Q: What does GGA-PBEsol give for TiVSi2 [Immm]?
A: The ΔHf is -0.50 eV per atom.

Q: What does GGA-PBEsol give for a Bi atom occupying a Se lattice site (Bi_Se) (site 1 of 2) in a sheet of Ga3Te2Se (x_Bi = 25%) (remark: doubtful)?
A: The E_vac − EF is 4.92 eV.